Simulation summary

Within DFT (PBEsol), a (10-10) slab of Sc₃Ir₂In₃ (slab thickness of about 13 Å, indexed in the ordered cell, Sc atoms nearest the surface replaced with Mg) is found to have a nearest-neighbor distance averaged over all atoms of 2.724 Å, a vertical distance between the top and bottom atoms of 11.48 Å and a nearest-neighbor distance between a substituted site and the rest of the film of 2.671 Å. Within DFT (PBEsol), a (001) slab of AuBi (ca. 12 Å thick, outermost gold exchanged for silver) is found to have a nearest-neighbor distance averaged over all atoms of 2.828 Å, a vertical distance between the top and bottom atoms of 8.787 Å and a nearest-neighbor distance between a substituted site and the rest of the film of 2.955 Å. Within r2SCAN meta-GGA, the (10-10) surface of Ca2Zn3Al in P63/mmc (4.8 Å film) is found to have a nearest-neighbor distance averaged over all atoms of 2.791 Å, a film thickness t from the outermost nuclear positions of 3.602 Å and a min. internuclear distance of 2.610 Å. Within r2SCAN meta-GGA, a (100) slab of tetragonal Fe₃Co in #129 (5.6 Å thick film) is found to have a nearest-neighbor distance averaged over all atoms of 2.385 Å, a film thickness t from the outermost nuclear positions of 4.197 Å and a min. internuclear distance of 2.358 Å.